At the DFT-PBEsol level, Cu3Au-type Pt3In (+3.6% [001] uniaxial strain) (remark: doubtful) shows an energy relative to the unstrained cell of 10.95 meV/atom.

At the DFT (r2SCAN) level, SrCdO2 [R-3m, no. 166] shows an energy of formation of -2.12 eV per atom.